Calculated properties

| formula | system | functional | remark | equilibrium trap charge state with E_F at E_v of a-InGa₃Zn₂O₈ [e] | q(E_F = E_CBM), a-InGa₃Zn₂O₈ [e] |
|---|---|---|---|---|---|
| an O vacancy with added 2 H near the interface of amorphous Al2O3 on amorphous InGa3Zn2O8 | 4.9 Å into the amorphous InGa3Zn2O8 from interface 1 | TASK | one site in one model; shallow levels aren't counted; the passivant doesn't stay bonded at the defect; a nearby site is lower; a lower state of another sort isn't counted; includes a wider rearrangement of the stack | 4 | 2 |
| O vacancy decorated with 2 H atoms near the amorphous HfO₂/amorphous InGa₃Zn₂O₈ interface | 6.3 angstroms inside the InGa₃Zn₂O₈ (amorphous) from interface 1 | hybrid DFT (HSE06) | one site in one model; shallow levels aren't counted; the passivant doesn't stay bonded at the defect; a nearby site is lower; a lower state of another sort isn't counted; the defect moves or rebonds away from this site; includes a wider rearrangement of the stack | 4 | 2 |